DFT results

Q: What does LDA give for a sheet of tantalum diselenide?
A: The work function is 4.89 eV.

Task: estimate the PBE result for a sheet of NbS2Se2W.
Answer: work function 5.60 eV